## Ag1 Au1 Ba1 Sn2 (#22)
HISS+SOC results
density of electronic states g(E) within roughly 0.4 eV on either side of the Fermi level: 0.320 states/eV per atom

## S1 Te4 Zn5 (#82)
PBEsol results
minimum optical phonon frequency ω_min at the Γ point (imaginary modes negative): 64.13 cm-1